Calculated properties

crystal	symmetry	system	method	result
(10-10) B4 zinc oxide surface	-	8.4-Å-thick slab	DFT (PBEsol)	⟨dNN⟩ 1.900 Å; height difference between the highest and lowest nuclei in the film 6.569 Å; minimum distance between any two atoms 1.844 Å
(100) NiPdGe2 surface	Pmn2_1	3.6-Å-thick slab	DFT (PBE)	⟨dNN⟩ 2.477 Å; height difference between the highest and lowest nuclei in the film 2.706 Å; minimum distance between any two atoms 2.477 Å
(110) AlCuCoTi surface	Pmm2	4.4-Å-thick slab	r2SCAN meta-GGA	⟨dNN⟩ 2.377 Å; height difference between the highest and lowest nuclei in the film 2.694 Å; minimum distance between any two atoms 2.322 Å
(010) brookite titanium dioxide surface	-	4.6-Å-thick slab	DFT (PBE)	⟨dNN⟩ 1.829 Å; height difference between the highest and lowest nuclei in the film 3.968 Å; minimum distance between any two atoms 1.815 Å
W2MoN3	P-62m	(10-10) surface, 8.6 Å film	DFT (PBE)	⟨dNN⟩ 2.128 Å; height difference between the highest and lowest nuclei in the film 7.085 Å; minimum distance between any two atoms 2.079 Å
1T-Nb2CS2	-	nanosheet, 3-layer	PBE+D3(BJ)	⟨dNN⟩ 2.326 Å; vertical distance between the top and bottom atoms 22.63 Å; mean interlayer distance 8.484 Å
PbI2 (lead iodide)	P4_2/mnm	(001) face, 9.5-Å-thick slab	DFT (PBEsol)	⟨dNN⟩ 3.011 Å; height difference between the highest and lowest nuclei in the film 7.400 Å; minimum distance between any two atoms 2.991 Å
(110) fcc cobalt surface	-	13.7-Å-thick slab	DFT (PBE)	⟨dNN⟩ 2.426 Å; height difference between the highest and lowest nuclei in the film 12.21 Å; minimum distance between any two atoms 2.363 Å
CdGeN2 (cadmium germanium nitride)	P3m1	(11-20) face, 4.9-Å-thick slab	DFT (PBEsol)	⟨dNN⟩ 1.896 Å; height difference between the highest and lowest nuclei in the film 3.781 Å; minimum distance between any two atoms 1.742 Å
LaOBiTe2	P4/nmm	(110) surface, 8.5 Å film	r2SCAN meta-GGA	⟨dNN⟩ 2.635 Å; height difference between the highest and lowest nuclei in the film 7.034 Å; minimum distance between any two atoms 2.258 Å
(010) ZnCdCa surface	Ima2	12.0-Å-thick slab	DFT (PBE)	⟨dNN⟩ 2.851 Å; height difference between the highest and lowest nuclei in the film 10.78 Å; minimum distance between any two atoms 2.616 Å
Sn2GeTe4Se2	-	sheet	r2SCAN meta-GGA	⟨dNN⟩ 2.766 Å; vertical distance between the top and bottom atoms 3.587 Å; lattice parameter along the a axis 3.860 Å; cell length b 20.86 Å; mean separation ⟨d⟩ between selenium and its 3 closest neighbors 2.690 Å; mean separation ⟨d⟩ between tellurium and its 3 closest neighbors 2.899 Å
(11-20) ScKSTe surface	R3m	6.1-Å-thick slab	DFT (PBE)	⟨dNN⟩ 2.733 Å; height difference between the highest and lowest nuclei in the film 5.111 Å; minimum distance between any two atoms 2.430 Å
Mg2ZnO3	P-3m1	(10-10) surface, 5.1 Å film	DFT-LDA	⟨dNN⟩ 1.883 Å; height difference between the highest and lowest nuclei in the film 5.088 Å; minimum distance between any two atoms 1.841 Å
(100) LiCsTeO4 surface	I-4	12.1-Å-thick slab	DFT (PBE)	⟨dNN⟩ 2.013 Å; height difference between the highest and lowest nuclei in the film 10.99 Å; minimum distance between any two atoms 1.826 Å
AgAl3	C2/m	(001) surface, 9.9 Å film	DFT (PBE)	⟨dNN⟩ 2.699 Å; height difference between the highest and lowest nuclei in the film 8.240 Å; minimum distance between any two atoms 2.666 Å
(100) β-AlGaO3 surface	-	5.9-Å-thick slab	DFT (PBEsol)	⟨dNN⟩ 1.812 Å; height difference between the highest and lowest nuclei in the film 3.976 Å; minimum distance between any two atoms 1.777 Å
(001) alpha-cristobalite silica surface	-	12.4-Å-thick slab	DFT (PBE)	⟨dNN⟩ 1.604 Å; height difference between the highest and lowest nuclei in the film 11.64 Å; minimum distance between any two atoms 1.523 Å
(11-20) ordered CdSe0.2Te0.8 surface	R3m	6.9-Å-thick slab	DFT (PBE)	⟨dNN⟩ 2.762 Å; height difference between the highest and lowest nuclei in the film 5.079 Å; minimum distance between any two atoms 2.616 Å
(001) Pb3SSe2 surface	Immm	12.8-Å-thick slab	r2SCAN meta-GGA	⟨dNN⟩ 2.852 Å; height difference between the highest and lowest nuclei in the film 10.79 Å; minimum distance between any two atoms 2.774 Å
(100) AlGa2In3P6 surface	C2	12.0-Å-thick slab	DFT (PBEsol)	⟨dNN⟩ 2.395 Å; height difference between the highest and lowest nuclei in the film 10.62 Å; minimum distance between any two atoms 2.325 Å
MgO (magnesium oxide)	Fm-3m	(001) face, 17.0-Å-thick slab	DFT (PBE)	⟨dNN⟩ 2.122 Å; height difference between the highest and lowest nuclei in the film 14.95 Å; minimum distance between any two atoms 2.108 Å
AgAu5	-	(100) surface slab, thickness ≈ 14 Å, indexed as {111} in the underlying cubic cell, Pd substituted for the outermost Au	DFT (PBE)	⟨dNN⟩ 2.846 Å; vertical distance between the top and bottom atoms 11.66 Å; substituent–host NN distance in the slab 2.808 Å
MnCo2Ni	Pmm2	(110) surface, 6.1 Å film	DFT (PBE)	⟨dNN⟩ 2.429 Å; height difference between the highest and lowest nuclei in the film 4.613 Å; minimum distance between any two atoms 2.359 Å
(100) Sn4CuAu3 surface	C2/m	5.4-Å-thick slab	DFT (PBEsol)	⟨dNN⟩ 2.658 Å; height difference between the highest and lowest nuclei in the film 5.105 Å; minimum distance between any two atoms 2.554 Å
(11-20) ordered NaCl0.8Br0.2 surface	R-3m	4.0-Å-thick slab	DFT (PBEsol)	⟨dNN⟩ 2.651 Å; height difference between the highest and lowest nuclei in the film 2.450 Å; minimum distance between any two atoms 2.633 Å
orthorhombic palladium disulfide	-	nanosheet, layer number N = 1	rev-vdW-DF2	⟨dNN⟩ 2.190 Å; vertical distance between the top and bottom atoms 1.318 Å; lattice parameter along the a axis 5.436 Å; cell length b 5.553 Å
Ti2NbCN2	Immm	(001) surface, 13.7 Å film	DFT (PBEsol)	⟨dNN⟩ 2.093 Å; height difference between the highest and lowest nuclei in the film 12.11 Å; minimum distance between any two atoms 2.016 Å
(110) AlZnIr4B4 surface	C2/m	11.3-Å-thick slab	DFT (PBEsol)	⟨dNN⟩ 2.169 Å; height difference between the highest and lowest nuclei in the film 10.48 Å; minimum distance between any two atoms 1.935 Å
(001) CrB-type calcium monosilicide surface	-	3.9-Å-thick slab	DFT (PBEsol)	⟨dNN⟩ 2.650 Å; height difference between the highest and lowest nuclei in the film 2.097 Å; minimum distance between any two atoms 2.311 Å
(10-10) Ni2Pd surface	P-3m1	11.4-Å-thick slab	DFT (PBE)	⟨dNN⟩ 2.464 Å; height difference between the highest and lowest nuclei in the film 9.686 Å; minimum distance between any two atoms 2.398 Å
NbW2S6	Cm	sheet, 1 layer	PBE+D3(BJ)	⟨dNN⟩ 2.418 Å; vertical distance between the top and bottom atoms 3.120 Å; lattice parameter along the a axis 5.580 Å